First-principles data

compound, symmetry, system, theory, remark, result
α-quartz SiO2, P3_221, "C-Ga pair (C_{O}–Ga_{Si}), charge 0, spin 1/2, about C1 symmetry, nucleus: O with 1 C at 1.38 Å and 1 Si at 1.64 Å, 1.38 Å from the atom with the most spin", DD-PBE0 on HSE06 geometries, -, isotropic ¹⁷O hyperfine coupling a -19.7 MHz; axial ¹⁷O hyperfine coupling b (A∥ = a + 2b) -21.2 MHz; quadrupole coupling eQVzz/h of ¹⁷O -10.2 MHz; net spin on the atom (in its Voronoi cell) 0.113 electrons
SiO2/GaN structure with polar interfaces, -, Ga atom (bonded to 1 H at 1.54 Å and 3 O at 1.87 to 1.92 Å; bonded to the added H; 2.2 Å into the amorphous SiO2 from the interface at the N face (000-1) of GaN) at interstitial H (charge -1; 3.7 Å into the amorphous SiO2 from the interface at the N face (000-1) of GaN) in a stack, PBEsol ΔSCF on HSE06 geometries, atoms' shifts narrowly missed their lab check; one small model of the interface; includes this model's interface dipole, final-state (screening) part of the Ga 2p shift (relative to the mean line inside the GaN without the defect) 0.98 eV
amorphous In-Ga-Zn oxide (In:Ga:Zn = 3:1:1), -, "O atom (neighbours Ga at 1.85 Å (which has 5 O), Zn at 2.06 Å (5 O), In at 2.11 Å (4 O), In at 2.20 Å (6 O); 3.52 Å from the defect) at an O vacancy holding one H (charge 0; as H on metal; the missing O was bonded to 3 In; nearest metals In at 2.0 Å, In at 2.1 Å, In at 2.1 Å, Ga at 3.5 Å and In at 3.8 Å)", r2SCAN meta-GGA, a learned potential made the glass; it may ionize in a larger cell; this form is never the stable one in HSE06, net s spin on the atom (in its PAW sphere) 0.011 electrons; net p spin on the atom (in its PAW sphere) 0.076 electrons
bare Si(001)-2×1, -, "reaction AsH2C(CH3)3(g) → AsHC(CH3)3* + H* (dissociative adsorption) at facing atoms of two dimer rows (bare Si and bare Si), cell area 2.36 nm²", rev-vdW-DF2//r2SCAN+rVV10, "not checked against measurements; a state with two lone dangling bonds may have a lower, spin-polarized form", reaction energy (from the separated reactants to the product) -2.09 eV
the reaction BH2Cl* → BH2* + Cl* on Ir(111), -, -, harmonic transition-state theory on r2SCAN+rVV10//rev-vdW-DF2, "the same calculation in rev-vdW-DF2 missed its lab check on barriers; the barrier may be far too high, as the path may not begin at the reactant's lowest pose; further bonds break past the saddle", "log10 of the forward rate constant in s⁻¹ (200 °C) -0.1; log10 of the forward rate constant in s⁻¹ (300 °C) 2.3; log10 of the forward rate constant in s⁻¹ (400 °C) 4.1; log10 of the backward rate constant in s⁻¹ (300 °C, per site at unit coverages) -1.2; log10 of the reaction probability per collision from the gas (300 °C) 0.0"
H-terminated 4H-SiC(000-1) with bilayer steps, -, "reaction CH3(g) + H* → CH4(g) (abstraction by a radical) at a surface Si atom at a step's edge, 2.62 nm² supercell", transition-state theory on RPBE//r2SCAN+rVV10, r2SCAN+rVV10 missed its lab check on barriers, "log10 of the rate of crossing the barrier in s⁻¹ (from the gas at 1 Torr, per free site, 1100 °C) 3.2; log10 of the rate of crossing the barrier in s⁻¹ (from the gas at 1 Torr, per free site, 1350 °C) 3.4; log10 of the rate of crossing the barrier in s⁻¹ (from the gas at 1 Torr, per free site, 1600 °C) 3.6"
the reaction SiH(CH3)3* → Si(CH3)3* + H* on Ru(0001) precovered with 11.8 Si per nm², -, 1.02 nm² cell, harmonic transition-state theory on RPBE//rev-vdW-DF2, "the surface itself rearranges; the layer rearranges into a lower form than its reference; counts from the reactant's rearranged layer; may be too fast, as any rise to the separated fragments isn't counted; the reactant is unbound in this method, so this means little", log10 of the forward rate constant in s⁻¹ (200 °C) 8.4; log10 of the forward rate constant in s⁻¹ (300 °C) 8.9; log10 of the forward rate constant in s⁻¹ (400 °C) 9.4
Ga1 In1 O4 Zn1, P2/m, "Al-N pair (Al_{Ga}–N_{O}), Ga and Zn ordered in rows, charge +2, spin 1/2, on the O site with 2 Ga and 2 Zn at a mean 1.99 Å, about Cs symmetry, nucleus: O with 1 N at 1.37 Å, 1 Al at 2.04 Å and 1 In at 2.23 Å, 1.37 Å from the atom with the most spin", HSE06 hybrid DFT, -, net p spin on the atom (in its PAW sphere) 0.281 electrons
hcp Ru(0001) / Al-terminated Cmmm Al2Ti(001) junction, -, "stack order bottom → top, 15:4 coincidence-lattice match, strained by at most 1.8%, twist angle 13° between consecutive crystals' close-packed rows", RPBE, the same calculation in r2SCAN missed its lab check; an idealized interface, work of adhesion (between the lower Ru and the upper Al2Ti) 3.46 J/m²
Bi4 cluster adsorbed on clean alpha-Al2O3(0001), -, most stable of the structures adsorbed flat, r2SCAN+rVV10, the flat form isn't level, shortest Bi-Bi distance within the cluster 2.96 Å; shortest distance to a surface O atom 2.30 Å; net Bader charge on the cluster 0.11 e; net Hirshfeld spin moment on the cluster 0.0 μB; adhesion energy against the free cluster frozen in this shape (positive if bound) 2.56 eV
amorphous In-Ga-O with In:Ga = 1:5, -, "O atom (neighbours Ga at 1.84 Å (which has 4 O), Ga at 1.89 Å (4 O), In at 2.20 Å (5 O); 2.44 Å from the defect) at an O vacancy (charge +2; the missing O was bonded to 3 Ga; nearest metals Ga at 2.1 Å, Ga at 2.6 Å, Ga at 2.7 Å, Ga at 3.1 Å and Ga at 3.4 Å)", LAK on r2SCAN geometries, such values missed their lab check; a learned potential made the glass; includes a lasting rearrangement of the glass, quadrupole coupling C_Q of ¹⁷O 5.82 MHz; field-gradient asymmetry η 0.53
OH on N's site in free-standing monolayer h-BN, -, -, HSE06 hybrid DFT, the conduction band edge is a weakly bound state; such values missed their lab check, transition level below conduction band (+2/0) 5.78 eV